First-principles data

Crystal	Space group	Case	Functional	DOS within ~0.2 eV of EF [states/eV per atom]
monoclinic Mo3Ta2S5Se5	Cm	nanosheet, number of layers: 2	rVV10	0.466